First-principles data

Compound & Space group & Method & Remark & Result \\
\hline
GaInSeS & Pm & r2SCAN & doubtful & static relative permittivity 14.0 \\
Ti2AlC MAX phase & P63/mmc & r2SCAN & - & volume 13.9 Å³ per atom \\
NbSnHf$_2$O$_8$ & Cmm2 & WC & - & electronic density of states near the Fermi level (within about 0.4 eV) 0.241 states/eV per atom \\
In4Pb & C2/m & r2SCAN & - & unit-cell parameter a 5.644 Å; lattice constant b 3.513 Å; lattice constant c 13.84 Å; crystallographic density D$_x$ 8.065 g/cc; mean nearest-neighbour distance 3.262 Å; Pb–neighbour distance averaged over the 12 closest atoms 3.454 Å \\